Calculated properties

Cu$_2$Li$_2$TeO$_6$ (space group C2/m), (110) facet, O termination above Cu, from the bulk band edges by HSE06 => ionization potential 7.12 eV
Ti$_3$WP$_6$O$_{24}$ (space group R3), N atom occupying an O lattice site, Wyckoff site 9b, x = 0.18, y = 0.72, z = 0.83 by r²SCAN with HSE06 band edges => zero phonon line (hole capture at charge -1) 2.28 eV, relaxation energy (hole capture at charge -1) 1.14 eV, mean phonon energy (hole capture at charge -1) 78 meV, lower bound on the Huang Rhys factor (hole capture at charge -1) 14.7, classical barrier to nonradiative capture (hole capture at charge -1) 0.29 eV, emission peak if radiative (hole capture at charge -1) 1.14 eV
hafnium oxysulfide (HfOS) (space group P2$_1$3), (111) facet, 3 O termination above Hf, from the bulk band edges by HSE06 => ionization potential 6.93 eV
4H-carborundum (space group P6$_3$mc), vacancy–B defect pair (V$_{\mathrm{Si}}$–B$_{\mathrm{C}}$) by HSE06 (remark: B_C–v_Si can rearrange into a lower defect; v_Si can rearrange into a lower defect) => binding energy (positive if they attract) (Fermi level at the valence band's top) 2.57 eV